Q: What does r²SCAN give for I6 K3 Rb1 Tl2 (C2)?
A: The density is 4.189 g/cm³, the mean distance to the nearest neighbour is 3.523 Å, the lattice constant a is 8.730 Å, the lattice constant b is 15.15 Å, the lattice constant c is 8.726 Å and the β of the conventional cell is 109.4 °.

Q: What does MACE-MPA-0+D3(BJ) (machine-learned potential) give for Mg2CdZn3Se6 (P3m1) (remark: without LO-TO splitting)?
A: The highest zone-center phonon frequency is 318 cm⁻¹.

Task: estimate the PBEsol result for L12 NbIr<sub>3</sub>.
Answer: density of states within about 0.4 eV of the Fermi level 0.422 states/eV per atom

Q: What does HSE12s+SOC give for Hf3 O8 Sn1 (P-43m)?
A: The volume is 10.9 Å³ per atom.

Q: What does r2SCAN+D3(BJ)-ATM give for Mg3ZnTe4 (P-43m)?
A: The lowest optical phonon at the zone centre (negative if imaginary) is 56.49 cm⁻¹, the mean electronic relative permittivity is 5.570, the long-wavelength refractive index (mean over directions) is 2.360 and the birefringence (extraordinary less ordinary index) is 0.000.

Q: What does r2SCAN-L give for Ti1 Zn1 Zr1 (P4/mmm)?
A: The density of states within about 0.2 eV of the Fermi level is 1.029 states/eV per atom.

Task: estimate the HSE06 result for Ba2Sb2O5 (P21/c).
Answer: shear modulus (Hill average) 23.79 GPa, Young's modulus (Hill average) 59.00 GPa, highest zone-centre vibration of the computed cell 675.2 cm⁻¹, Poisson's ratio (Hill average) 0.240, longitudinal speed of sound in a polycrystal 3.390 km/s and transverse speed of sound in a polycrystal 1.982 km/s

Q: What does PET-MAD-S 1.6 (machine-learned potential) give for Al2 B3 N5 (I-4m2) ((100) biaxial strain, ε = -2%)?
A: The volume is 7.3 Å³ per atom.

Task: estimate the r2SCAN+D3(BJ)-ATM result for Cs2 I4 Mg1 (I4/mmm).
Answer: calculated band gap 3.24 eV

Task: estimate the r²SCAN result for Ag1 F2 (P2<sub>1</sub>/c) ((001) biaxial strain, ε = +1%) (remark: without LO-TO splitting).
Answer: highest zone-center phonon frequency 478 cm⁻¹

Q: What does MACE-MPA-0 (machine-learned potential) give for Ni2 Pt1 Si1 (I4/mcm)?
A: The bulk modulus is 204 GPa.

Q: What does rSCAN give for Ca2 O4 Pt1 (Cmmm)?
A: The calculated smallest direct gap is 2.017 eV.